Calculated properties

1. a-In–Ga–Zn–O with cation ratio In:Ga:Zn = 1:1:4, O atom (bonded to 1 Ga and 2 Zn; 1.69 Å from the defect) at interstitial H (charge +1; as a hydroxyl; nearest metals Zn at 2.4 Å, Ga at 2.4 Å, Zn at 2.6 Å, In at 2.7 Å and Ga at 2.8 Å): DFT-r2SCAN (remark: such values missed their lab check; a learned potential made the glass; includes a lasting rearrangement of the glass; the sign means little, as η is near 1) NQCC C_Q for ¹⁷O -3.35 MHz, EFG asymmetry parameter η 0.97
2. In-Ga-O in the amorphous phase (In:Ga at. ratio 2:1), O atom (bonded to 5 In at 2.16 to 2.60 Å), quenched structure 3, no defects: DFT-r2SCAN (remark: such values missed their lab check; a learned potential made the glass) NQCC C_Q for ¹⁷O 1.92 MHz, EFG asymmetry parameter η 0.36
3. In-Zn-O in the amorphous phase (In:Zn at. ratio 1:2), O atom (bonded to 2 In and 2 Zn at 1.94 to 2.14 Å), quenched structure 3, no defects: HSE06 on r2SCAN geometries (remark: such values missed their lab check; a learned potential made the glass) NQCC C_Q for ¹⁷O 2.29 MHz
4. low-density non-crystalline InGaZnO4 (mass density 5.24 g/cm³), O atom (bonded to 2 In and 1 Zn; 3.53 Å from the defect) at an O vacancy with one H 2.6 Å away (charge -1; as H on metal; the missing O was bonded to 2 In and 2 Zn; the metals nearest to the vacant site are In at 1.6 Å, In at 2.0 Å, Zn at 2.2 Å, Zn at 2.3 Å and Ga at 3.4 Å): HSE06 on r2SCAN geometries (remark: such values missed their lab check; a learned potential made the glass; metals trap two of the electrons, and in HSE06 such forms are almost never as stable as charge +1) NQCC C_Q for ¹⁷O 5.46 MHz